We ran r2SCAN on Gd2IrAl4Ge2 in #139 and found that its Gd 5d contribution to N(E_F) in states per eV per Gd atom is 0.45, its Gd 4f contribution to N(E_F) in states per eV per Gd atom is 0.032, its Ir 5d contribution to N(E_F) in states per eV per Ir atom is 0.13, its Al 3p contribution to N(E_F) in states per eV per Al atom is 0.095, its Ge 4s contribution to N(E_F) in states per eV per Ge atom is 0.007 and its Ge 4p contribution to N(E_F) in states per eV per Ge atom is 0.14.
When LaPt6Ga4 in #187 is calculated with r2SCAN, the La 5d contribution to N(E_F) in states per eV per La atom is 0.63, the La 4f contribution to N(E_F) in states per eV per La atom is 0.075, the Pt 5d contribution to N(E_F) in states per eV per Pt atom is 0.37, the Ga 4s contribution to N(E_F) in states per eV per Ga atom is 0.067 and the Ga 4p contribution to N(E_F) in states per eV per Ga atom is 0.33.
We ran r²SCAN+rVV10 on La6SnAs2Te3 in C2/m and found that its La 5d contribution to N(E_F) in states per eV per La atom is 0.58, its La 4f contribution to N(E_F) in states per eV per La atom is 0.085, its Sn 5s contribution to N(E_F) in states per eV per Sn atom is 0.002, its Sn 5p contribution to N(E_F) in states per eV per Sn atom is 0.18, its As 4s contribution to N(E_F) in states per eV per As atom is 0.002 and its As 4p contribution to N(E_F) in states per eV per As atom is 0.057.
We ran r²SCAN+rVV10 on La4Bi2N in I4/mmm and found that its La 5d contribution to N(E_F) in states per eV per La atom is 0.79, its La 4f contribution to N(E_F) in states per eV per La atom is 0.098, its Bi 6s contribution to N(E_F) in states per eV per Bi atom is 0.006, its Bi 6p contribution to N(E_F) in states per eV per Bi atom is 0.092 and its N 2p contribution to N(E_F) in states per eV per N atom is 0.064.
When CeMgPd in P-62m is calculated with r2SCAN, the Ce 5d contribution to N(E_F) in states per eV per Ce atom is 1.26, the Ce 4f contribution to N(E_F) in states per eV per Ce atom is 0.73 and the Pd 4d contribution to N(E_F) in states per eV per Pd atom is 0.11.
We ran r2SCAN on ScFe3Si2 in P6/mmm and found that its Sc 3d contribution to N(E_F) in states per eV per Sc atom is 0.18, its Fe 3d contribution to N(E_F) in states per eV per Fe atom is 0.21 and its Si 3p contribution to N(E_F) in states per eV per Si atom is 0.063.
We ran r2SCAN on Ba2AuZn3 in #69 and found that its Ba 5d contribution to N(E_F) in states per eV per Ba atom is 0.82, its Au 5d contribution to N(E_F) in states per eV per Au atom is 0.039 and its Zn 3d contribution to N(E_F) in states per eV per Zn atom is 0.004.
When VTe3 in #11 is calculated with r²SCAN+rVV10, the V 3d contribution to N(E_F) in states per eV per V atom is 0.86, the Te 5s contribution to N(E_F) in states per eV per Te atom is 0.009 and the Te 5p contribution to N(E_F) in states per eV per Te atom is 0.28.
When Ba5Sr2Ta3O15 in #79 is calculated with r2SCAN, the Ba 5d contribution to N(E_F) in states per eV per Ba atom is 0.030, the Sr 4d contribution to N(E_F) in states per eV per Sr atom is 0.034, the Ta 5d contribution to N(E_F) in states per eV per Ta atom is 0.010 and the O 2p contribution to N(E_F) in states per eV per O atom is 0.57.
When Sc5Pd4Ge6 in #71 is calculated with r2SCAN, the Sc 3d contribution to N(E_F) in states per eV per Sc atom is 0.44, the Pd 4d contribution to N(E_F) in states per eV per Pd atom is 0.12, the Ge 4s contribution to N(E_F) in states per eV per Ge atom is 0.007 and the Ge 4p contribution to N(E_F) in states per eV per Ge atom is 0.15.
When YFe11Si in #12 is calculated with r2SCAN, the Y 4d contribution to N(E_F) in states per eV per Y atom is 0.49, the Fe 3d contribution to N(E_F) in states per eV per Fe atom is 0.59 and the Si 3p contribution to N(E_F) in states per eV per Si atom is 0.29.
When TiRhPtAu in #119 is calculated with r2SCAN, the Ti 3d contribution to N(E_F) in states per eV per Ti atom is 0.66, the Rh 4d contribution to N(E_F) in states per eV per Rh atom is 0.51, the Pt 5d contribution to N(E_F) in states per eV per Pt atom is 0.25 and the Au 5d contribution to N(E_F) in states per eV per Au atom is 0.13.
When Sr3Ga4Al2 in #12 is calculated with r2SCAN, the Sr 4d contribution to N(E_F) in states per eV per Sr atom is 0.36, the Ga 4s contribution to N(E_F) in states per eV per Ga atom is 0.024, the Ga 4p contribution to N(E_F) in states per eV per Ga atom is 0.38 and the Al 3p contribution to N(E_F) in states per eV per Al atom is 0.19.
When ZrAuZn2 in #63 is calculated with r2SCAN, the Zr 4d contribution to N(E_F) in states per eV per Zr atom is 1.18, the Au 5d contribution to N(E_F) in states per eV per Au atom is 0.080 and the Zn 3d contribution to N(E_F) in states per eV per Zn atom is 0.013.
When ScCu6Zn6 in #71 is calculated with r2SCAN, the Sc 3d contribution to N(E_F) in states per eV per Sc atom is 1.57, the Cu 3d contribution to N(E_F) in states per eV per Cu atom is 0.10 and the Zn 3d contribution to N(E_F) in states per eV per Zn atom is 0.008.
When Zr5Rh4Zn in #123 is calculated with r2SCAN, the Zr 4d contribution to N(E_F) in states per eV per Zr atom is 0.86, the Rh 4d contribution to N(E_F) in states per eV per Rh atom is 0.59 and the Zn 3d contribution to N(E_F) in states per eV per Zn atom is 0.012.
We ran r2SCAN on Ni2Ir in #139 and found that its Ni 3d contribution to N(E_F) in states per eV per Ni atom is 0.95 and its Ir 5d contribution to N(E_F) in states per eV per Ir atom is 0.91.
We ran r2SCAN on Hf3CoC in Cmcm and found that its Hf 5d contribution to N(E_F) in states per eV per Hf atom is 0.57, its Co 3d contribution to N(E_F) in states per eV per Co atom is 0.47 and its C 2p contribution to N(E_F) in states per eV per C atom is 0.12.
When La4Ni2Zn3 in #12 is calculated with r2SCAN, the La 5d contribution to N(E_F) in states per eV per La atom is 1.05, the La 4f contribution to N(E_F) in states per eV per La atom is 0.11, the Ni 3d contribution to N(E_F) in states per eV per Ni atom is 0.37 and the Zn 3d contribution to N(E_F) in states per eV per Zn atom is 0.012.
When Ca5Pd6Si6 in #229 is calculated with r2SCAN, the Ca 3d contribution to N(E_F) in states per eV per Ca atom is 0.25, the Pd 4d contribution to N(E_F) in states per eV per Pd atom is 0.15 and the Si 3p contribution to N(E_F) in states per eV per Si atom is 0.36.
When NbCuGe2 in #129 is calculated with r2SCAN, the Nb 4d contribution to N(E_F) in states per eV per Nb atom is 0.72, the Cu 3d contribution to N(E_F) in states per eV per Cu atom is 0.045, the Ge 4s contribution to N(E_F) in states per eV per Ge atom is 0.024 and the Ge 4p contribution to N(E_F) in states per eV per Ge atom is 0.090.
When Y6BiSe4 in #63 is calculated with r²SCAN+rVV10, the Y 4d contribution to N(E_F) in states per eV per Y atom is 0.86, the Bi 6s contribution to N(E_F) in states per eV per Bi atom is 0.013, the Bi 6p contribution to N(E_F) in states per eV per Bi atom is 0.065 and the Se 4p contribution to N(E_F) in states per eV per Se atom is 0.073.
We ran r2SCAN on Ti2FePt in #123 and found that its Ti 3d contribution to N(E_F) in states per eV per Ti atom is 0.58, its Fe 3d contribution to N(E_F) in states per eV per Fe atom is 0.34 and its Pt 5d contribution to N(E_F) in states per eV per Pt atom is 0.31.
When Y2Zn12Al5 in R-3m is calculated with r2SCAN, the Y 4d contribution to N(E_F) in states per eV per Y atom is 0.69, the Zn 3d contribution to N(E_F) in states per eV per Zn atom is 0.012 and the Al 3p contribution to N(E_F) in states per eV per Al atom is 0.25.